Calculated properties

tetragonal Ta₁₄O₁₇ (I4/mmm)
functional: r2SCAN
surface energy weighted by Wulff facet area fractions: 0.84 J/m²
surface area fraction of the dominant form on the equilibrium crystal shape: 65 %
Wulff shape flatness: 3.59
elongation of the equilibrium morphology: 1
sphericity of the equilibrium crystal shape: 0.69
formation energy of a 5 nm nanoparticle: -2.188 eV per atom